First-principles data

formula & symmetry & functional & formation energy per atom [eV per atom] \\
\hline
CuLiSb & P6$_{3}$mc & rSCAN & -0.3 \\